{"formula": "rock-salt ZrN", "sg": "Fm-3m", "case": "Mg on Zr's site", "xc": "RPBE", "remark": "not checked against measurements", "triply degenerate eigenvalue of the elastic dipole tensor (> 0 for dilatation of the crystal) [eV]": -3.7}
{"formula": "diamond cubic Si", "sg": "Fd-3m", "case": "N on Si's site, in its lowest form at each charge", "xc": "DD-r2SCAN", "principal value of the isotropic elastic dipole tensor, P, for q = +1 and EF = E_VBM (positive = expansive) [eV]": -15.9}
{"formula": "elemental rhodium (Rh)", "case": "Y_Rh", "xc": "r2SCAN", "remark": "the same calculation in PBEsol missed its lab check", "triply degenerate eigenvalue of the elastic dipole tensor (> 0 for dilatation of the crystal) [eV]": 16.8}
{"formula": "gallium monoarsenide (GaAs)", "case": "Ti_Ga, in its lowest form at each charge", "xc": "DD-r2SCAN", "principal value of the isotropic elastic dipole tensor, P, for q = -1 and EF = E_VBM (positive = expansive) [eV]": 3.7}
{"formula": "CsCl-type ruthenium monoaluminide", "case": "Y_Ru", "xc": "PBEsol", "remark": "not checked against measurements", "triply degenerate eigenvalue of the elastic dipole tensor (> 0 for dilatation of the crystal) [eV]": 18.7}
{"formula": "wolfram (W)", "case": "Hf_W", "xc": "r2SCAN", "remark": "the same calculation in PBEsol missed its lab check", "triply degenerate eigenvalue of the elastic dipole tensor (> 0 for dilatation of the crystal) [eV]": 7.1}
{"formula": "platinum (Pt)", "case": "Co_Pt", "xc": "RPBE", "remark": "the same calculation in PBEsol missed its lab check", "triply degenerate eigenvalue of the elastic dipole tensor (> 0 for dilatation of the crystal) [eV]": -4.8}
{"formula": "aluminium (Al)", "case": "Cd_Al", "xc": "PBEsol", "remark": "this method missed its lab check", "triply degenerate eigenvalue of the elastic dipole tensor (> 0 for dilatation of the crystal) [eV]": 3.1}
{"formula": "metallic silver (Ag)", "case": "Ga_Ag", "xc": "r2SCAN", "remark": "the same calculation in PBEsol missed its lab check", "triply degenerate eigenvalue of the elastic dipole tensor (> 0 for dilatation of the crystal) [eV]": -1.0}
{"formula": "CsCl-type nickel monoaluminide", "case": "Ir_Al", "xc": "r2SCAN", "remark": "not checked against measurements", "triply degenerate eigenvalue of the elastic dipole tensor (> 0 for dilatation of the crystal) [eV]": 2.0}
{"formula": "3C-carborundum", "sg": "F-43m", "case": "Mn_i, in the lowest form on its migration path", "xc": "r2SCAN", "remark": "not checked against measurements", "principal value of the isotropic elastic dipole tensor, P, for q = +2 and EF = E_VBM (positive = expansive) [eV]": 17.4}
{"formula": "cubic diamond (carbon)", "case": "Tc_C, in its lowest form at each charge", "xc": "HSE06", "principal value of the isotropic elastic dipole tensor, P, for q = -1 and EF = E_VBM (positive = expansive) [eV]": 38.5}
{"formula": "molybdenum (Mo)", "case": "Zn_Mo", "xc": "r2SCAN", "remark": "the same calculation in PBEsol missed its lab check", "triply degenerate eigenvalue of the elastic dipole tensor (> 0 for dilatation of the crystal) [eV]": -3.0}
{"formula": "titanium(III) nitride (TiN)", "case": "Co_Ti", "xc": "r2SCAN", "remark": "not checked against measurements", "triply degenerate eigenvalue of the elastic dipole tensor (> 0 for dilatation of the crystal) [eV]": -1.3}
{"formula": "gallium monophosphide (GaP)", "case": "W_Ga, in its lowest form at each charge", "xc": "HSE06", "remark": "not checked against measurements", "principal value of the isotropic elastic dipole tensor, P, for q = +1 and EF = E_VBM (positive = expansive) [eV]": 2.5}
{"formula": "cubic boron monoarsenide", "case": "As_B, in its lowest form at each charge", "xc": "r2SCAN", "remark": "not checked against measurements", "principal value of the isotropic elastic dipole tensor, P, for q = +2 and EF = E_VBM (positive = expansive) [eV]": 15.5}